{"formula": "ordered AlSb₀.₁₂₅As₀.₈₇₅", "sg": "F4̄3m, no. 216", "case": "F_As defect, ordered alloy, 24g, Al×4 at 2.47 Å on average", "xc": "r2SCAN with HSE06 band edges", "remark": "such peaks were too low in GaN", "emission maximum assuming radiative electron capture by a center of charge +2 [eV]": 0.53}
{"formula": "β-Si3N4", "sg": "P63/m", "case": "Ce on Si's site", "xc": "r2SCAN with HSE06 band edges", "remark": "such peaks were too low in GaN; not checked against measurements", "emission maximum assuming radiative hole capture by a center of charge -1 [eV]": 1.95}
{"formula": "2H-molybdenum(IV) telluride", "case": "Ruᵢ defect", "xc": "r2SCAN+rVV10 with HSE06 band edges", "remark": "a lower state may be missing; a charge may not be stable; such peaks were too low in GaN", "emission maximum assuming radiative electron capture by a center of charge +1 [eV]": 0.54}
{"formula": "ordered ZnSe₀.₂₅S₀.₇₅", "sg": "P4̄3m, no. 215", "case": "H_Se defect, atomically ordered alloy", "xc": "r2SCAN with HSE06 band edges", "remark": "such peaks were too low in GaN; this method missed its lab check on levels", "emission maximum assuming radiative hole capture by a center of charge -1 [eV]": 1.20}
{"formula": "ordered GeSe₀.₂₅S₀.₇₅", "sg": "P1̄, no. 2", "case": "Auᵢ defect, atomically ordered alloy", "xc": "r2SCAN+rVV10 with HSE06 band edges", "remark": "a lower state may be missing; such peaks were too low in GaN", "emission maximum assuming radiative hole capture by a center of charge -1 [eV]": 0.57}
{"formula": "ordered In₀.₅Al₀.₅P", "sg": "P4̄m2, no. 115", "case": "Cu_Al defect", "xc": "r2SCAN with HSE06 band edges", "remark": "such peaks were too low in GaN; this method missed its lab check on levels", "emission maximum assuming radiative hole capture by a center of charge -2 [eV]": 0.99}
{"formula": "Ga3AlP4", "sg": "P-43m", "case": "Pt on Al's site, an ordered alloy", "xc": "r2SCAN with HSE06 band edges", "remark": "a lower state may be missing; a charge may not be stable; such peaks were too low in GaN", "emission maximum assuming radiative electron capture by a center of charge 0 [eV]": 1.11}
{"formula": "fluorite ceric oxide", "case": "Bᵢ defect", "xc": "r2SCAN with HSE06 band edges + a polaron self-interaction correction", "remark": "a lower state may be missing; such peaks were too low in GaN", "emission maximum assuming radiative hole capture by a center of charge +2 [eV]": 2.28}
{"formula": "3R-moly disulfide", "case": "Sr_Mo defect", "xc": "r2SCAN+rVV10 with HSE06 band edges", "remark": "such peaks were too low in GaN", "emission maximum assuming radiative hole capture by a center of charge -2 [eV]": 0.69}
{"formula": "B-diniobium pentoxide", "sg": "C2/c, no. 15", "case": "Ba_Nb defect", "xc": "r2SCAN with HSE06 band edges", "remark": "such peaks were too low in GaN", "emission maximum assuming radiative electron capture by a center of charge 0 [eV]": 1.14}
{"formula": "rhombohedral YOF", "sg": "R-3m", "case": "Au on Y's site", "xc": "r2SCAN with HSE06 band edges", "remark": "such peaks were too low in GaN", "emission maximum assuming radiative electron capture by a center of charge -1 [eV]": 1.82}
{"formula": "zircon (ZrSiO₄)", "case": "Mo_Zr defect", "xc": "r2SCAN with HSE06 band edges", "remark": "such peaks were too low in GaN", "emission maximum assuming radiative electron capture by a center of charge +1 [eV]": 1.86}
{"formula": "Mg3CdTe4", "sg": "P-43m", "case": "Hf on Cd's site, an ordered alloy", "xc": "r2SCAN+rVV10 with HSE06 band edges", "remark": "such peaks were too low in GaN", "emission maximum assuming radiative hole capture by a center of charge +1 [eV]": 1.25}
{"formula": "Ta3N5", "sg": "Cmcm", "case": "interstitial Pd", "xc": "r2SCAN with HSE06 band edges", "remark": "a lower state may be missing; such peaks were too low in GaN", "emission maximum assuming radiative hole capture by a center of charge 0 [eV]": 0.81}
{"formula": "ordered In₀.₂₅Al₀.₇₅P", "sg": "P4̄3m, no. 215", "case": "vanadium atom occupying an aluminum lattice site, atomically ordered alloy", "xc": "r2SCAN with HSE06 band edges", "remark": "such peaks were too low in GaN; this method missed its lab check on levels", "emission maximum assuming radiative electron capture by a center of charge +1 [eV]": 1.74}
{"formula": "ordered Mg₀.₅Zn₀.₅Se", "sg": "P4̄m2, no. 115", "case": "P_Zn defect, atomically ordered alloy", "xc": "r2SCAN+rVV10 with HSE06 band edges", "remark": "such peaks were too low in GaN", "emission maximum assuming radiative hole capture by a center of charge 0 [eV]": 0.74}
{"formula": "MgZnO2", "sg": "Pmc21", "case": "Ni on Mg's site, an ordered alloy", "xc": "r2SCAN with HSE06 band edges", "remark": "such peaks were too low in GaN; this method missed its lab check on levels", "emission maximum assuming radiative electron capture by a center of charge +1 [eV]": 1.12}
{"formula": "ordered Ga₀.₅Al₀.₅Sb", "sg": "P4̄m2, no. 115", "case": "Ti_Ga defect, atomically ordered alloy", "xc": "r2SCAN+rVV10 with HSE06 band edges", "remark": "such peaks were too low in GaN; this method missed its lab check on levels", "emission maximum assuming radiative electron capture by a center of charge +1 [eV]": 0.74}
{"formula": "rhombohedral lanthanum aluminium oxide", "case": "Nb_Al defect", "xc": "r2SCAN with HSE06 band edges", "remark": "such peaks were too low in GaN", "emission maximum assuming radiative hole capture by a center of charge +1 [eV]": 3.07}
{"formula": "tetragonal BaTiO3", "sg": "P4mm", "case": "Cu on Ti's site", "xc": "r2SCAN with HSE06 band edges", "remark": "the perfect host is probably unstable at 0 K; such peaks were too low in GaN; this method missed its lab check on levels", "emission maximum assuming radiative electron capture by a center of charge -1 [eV]": 1.24}
{"formula": "hafnon (hafnium(IV) silicate)", "case": "Ag_Si defect", "xc": "r2SCAN with HSE06 band edges", "remark": "such peaks were too low in GaN", "emission maximum assuming radiative electron capture by a center of charge -1 [eV]": 3.27}